Q: What does PET-OMat-S (machine-learned potential) give for the (11-20) surface of MgCdS2 (space group R3m) (4.1 Å film)?
A: The surface formation energy is 0.38 J/m².

Task: estimate the PBE+D3(BJ) result for ordered Sn0.1Ge0.1Si0.8C (space group P1) (remark: doubtful).
Answer: conduction-band effective mass 0.29 m0